First-principles data

formula	symmetry	system	theory	result
monoclinic CoLaN3	C2/m, monoclinic	-	r2SCANh	theoretical band gap 1.43 eV
rhombohedral Mn3O6W	R3, rhombohedral	-	r2SCAN	energy of formation -2.13 eV per atom
cubic InLu	Pm-3m, cubic	-	r2SCAN+rVV10	volume 24.3 Å³ per atom
tetragonal AgGaMg2Se4(102) surface	I-42m, tetragonal	-	r2SCAN+rVV10	ionization potential 5.87 eV
cubic Ni4ScZn	F-43m, cubic	-	r2SCAN	theoretical band gap 0.00 eV
monoclinic AgInMg2S4(010) surface	Cm, monoclinic	-	r2SCAN	ionization potential 5.82 eV
tetragonal CuGaSe4Sn	I-4, tetragonal	-	DD-r2SCANH with spin-orbit coupling	excess of the least direct gap over the band gap by DD-r2SCANH 0.00 eV
Ti2Ge3Si	Pmma	(113) surface	r2SCAN	surface energy 1.27 J/m²